ordered Sb₂S₀.₅Se₁.₅Te (R3m) was studied in rVV10 (remark: doubtful: the gap is so narrow that the bands may be inverted), where its mh* (harmonic average over directions) equals 0.634 mₑ.
Within rVV10, CaAgSeBr (R3̄m) is found to have a mh* (harmonic average over directions) of 0.686 mₑ, a polycrystalline shear modulus in the Voigt-Reuss-Hill approximation of 13.79 GPa, a polycrystalline Young's modulus (Hill) of 35.96 GPa, an elastic tensor component C11 of 59.42 GPa and an elastic tensor component C12 of 27.87 GPa.
Within DFT (PBEsol), ordered AlP₀.₂₅As₀.₇₅ (R3m) is found to have a mh* (harmonic average over directions) of 0.272 mₑ, a polycrystalline shear modulus in the Voigt-Reuss-Hill approximation of 40.93 GPa, a polycrystalline Young's modulus (Hill) of 104.0 GPa, an elastic tensor component C11 of 138.3 GPa and an elastic tensor component C12 of 48.71 GPa.
Within PBEsol+SOC, WMo₂S₅Se (P3m1) is found to have a mh* (harmonic average over directions) of 0.883 mₑ.
Rb4CdP2 (R-3m) was studied in optB88-vdW, where its mh* (harmonic average over directions) equals 1.860 mₑ.
Within r²SCAN+SOC, Sr₂ThLi₂Te₅ (C2/m) is found to have a mh* (harmonic average over directions) of 0.478 mₑ.
Within BEEF-vdW, SrCO3 (Imm2) (remark: doubtful) is found to have a mh* (harmonic average over directions) of 3.972 mₑ.
Within DFT (PBEsol), MgCdV2O7 (C2) (remark: doubtful) is found to have a mh* (harmonic average over directions) of 2.448 mₑ.
Sn₂Ge₄Se₂Te₃S (Cm) was studied in HSE06 hybrid DFT, where its mh* (harmonic average over directions) equals 0.157 mₑ.
Within DFT (PBEsol), ordered Cs₀.₂₅Rb₀.₇₅PbBr₃ (Pm) is found to have a mh* (harmonic average over directions) of 1.381 mₑ, a polycrystalline shear modulus in the Voigt-Reuss-Hill approximation of 7.20 GPa, a polycrystalline Young's modulus (Hill) of 18.75 GPa, a highest Γ-point phonon frequency of the simulation cell of 148.3 cm⁻¹, a mixing enthalpy with respect to Pnma CsPbBr₃ and Pnma RbPbBr₃ of 0.046 meV per atom and a VRH Poisson's ratio of 0.302.
IrSbP (P2₁/c) was studied in r²SCAN+SOC (remark: doubtful), where its mh* (harmonic average over directions) equals 0.274 mₑ.
MgGeP₂O₈ (C2/m) was studied in r2SCAN meta-GGA (remark: doubtful), where its mh* (harmonic average over directions) equals 1.859 mₑ.